DFT results

Q: What does r2SCAN+rVV10//rev-vdW-DF2 give for cyclo[C(C(C)(CH3))CHCHC(CO)CHCH]* + O* → cyclo[C(C(C)(CH2))CHCHC(CO)CHCH]* + OH* on Ru(10-11) (remark: the same calculation in rev-vdW-DF2 missed its lab check)?
A: The barrier height from the separately adsorbed reactants is 1.26 eV.

Q: What does DFT (r2SCAN) give for an O atom (neighbours Zn at 1.92 Å (which has 4 O), Zn at 2.00 Å (5 O), In at 2.02 Å (4 O); 2.41 Å from the defect) at an O vacancy holding one H (charge -1; as H on metal; the missing O was bonded to 1 Ga and 2 Zn; nearest metals Ga at 1.5 Å, Zn at 1.7 Å, Zn at 1.8 Å, Zn at 2.7 Å and Ga at 3.3 Å) in amorphous indium gallium zinc oxide with an atomic ratio of In:Ga:Zn = 1:3:6 (remark: not checked against measurements; a learned potential made the glass; metals trap two of the electrons, and in HSE06 such forms are almost never as stable as charge +1; without the cell's charged background, about 0.2 eV higher per unit of positive charge; with the core hole its sign may differ)?
A: The initial-state chemical shift of the O 1s binding energy from its mean in the defect-free film is -0.40 eV and the O 1s binding energy shift in the initial-state approximation, relative to the same atom without the defect is -0.87 eV.

Task: estimate the HSE06 ΔSCF on r2SCAN geometries result for an In atom (neighbours O at 2.05, 2.13, 2.19 and 2.20 Å; H at 1.88 Å; nearest metal In at 3.32 Å; 1.88 Å from the defect) at an O vacancy holding one H (charge +1; as H on metal; the missing O was bonded to 3 In; nearest metals In at 2.2 Å, In at 2.2 Å, In at 2.3 Å, In at 3.8 Å and In at 3.8 Å) in non-crystalline In2O3 (remark: not checked against measurements; a learned potential made the glass; without the cell's charged background, about 0.2 eV higher per unit of positive charge).
Answer: XPS chemical shift ΔE_b of the In 3d level relative to its mean in the defect-free film 0.33 eV

Task: estimate the r2SCAN+rVV10 result for HfI4 adsorbed on a full inhibitor layer of trimethoxy(propyl)silane (bound by Si(nPr)(OMe)3 + H* → SiC5H13O2* + CH4O; 2.8 per nm²), less one molecule per cell, on a-SiO2 with an OH site density of 4.1 sites/nm² (surface cell area 1.45 nm²) (remark: not checked against measurements; one patch of a glass that a learned potential made; the slab has a lower form).
Answer: molecular adsorption energy (negative if bound) -1.39 eV

Task: estimate the ωB97M-V/SMD//B3LYP-D4 result for the aqueous cleavage of the In-O bond of In(OH)2(H2O)-OZn(OH)(H2O)2 (a cluster model of an oxide of In, Ga, Zn or Sn, such as IGZO or ITO) by acid hydrolysis with H3O⁺ (3 extra explicit H2O, [etchant] = 1 M, hydrolysis pathway) (remark: this method missed its lab check; the metal has fewer neighbors than in many solids, so may react far more easily than its film; the metal may hold too few waters; ωB97M-V's barriers on metals are below measured ones; forms with a further bridge, which can be much lower, were left out).
Answer: Gibbs free energy of activation ΔG‡ at 25 °C for the greatest climb from the reactants or any previously reached minimum 48.7 kJ/mol and lg(k/s⁻¹) per bond from Eyring theory at 25 °C and c(etchant) = 1 mol/L 4.3

Task: estimate the PBEsol (partly with r2SCAN force constants) + T-matrix and Boltzmann transport result for a Zn_Al center in α-aluminium oxide (R-3c) (charge state -1, free-carrier scattering neglected, defect concentration 1 × 10²⁰ cm⁻³, directionally averaged) (remark: the same calculation in r2SCAN missed its lab check on dopants that give free carriers; the defect's scattering is probably a little low).
Answer: lattice thermal conductivity at 300 K with a boundary scattering length of 20 nm 11.0 W/mK, lattice thermal conductivity at 300 K with a boundary scattering length of 100 nm 17.1 W/mK and lattice thermal conductivity at 300 K with a boundary scattering length of 1000 nm 24.6 W/mK

Task: estimate the hybrid DFT (HSE06) result for a vacancy of O next to interstitial H in β-Ga2O3 (C2/m) (on the O site with 3 Ga neighbours at a mean 1.91 Å, net spin 0 μB at charge +3 and 1 μB at charge +2, in a metastable form at charge +3) (remark: it has rearranged away from the named sites; one charge is never the lowest (negative U); the pair isn't bound at some charges; one vibration describes it poorly; from an extrapolated curve; such values missed their lab check).
Answer: Huang-Rhys parameter for charge state +2, from the relaxed geometry of charge state +3 60

Task: estimate the ωB97M-V/C-PCM//B3LYP-D4 result for cleavage of the Si–O bond in Si(OSiH3)(CH3)2-OSiH3, a molecular model of low-k organosilicate glass, by aqueous HF (associative attack at 1 molar etchant, with 3 more water molecules included explicitly) (remark: this method missed its lab check).
Answer: free energy of the pre-reaction complex with respect to the isolated reactants at 25 °C 32.7 kJ/mol, first transition-state Gibbs energy referenced to infinitely separated reactants (silicon–fluorine bond formation and 2 hydrogen transfers, 25 °C) 97.4 kJ/mol, G(adduct intermediate) − G(separated reactants) at 25 °C 90.9 kJ/mol, relative Gibbs energy of TS2 at 25 °C (Si-O cleavage and 2 H transfers, separated reactants set to zero) 101.1 kJ/mol and relative Gibbs energy of the post-reaction complex (25 °C, separated reactants as zero) 30.1 kJ/mol